DFT results

MgIrSb in F-43m by GGA-PBEsol → bulk modulus 120 GPa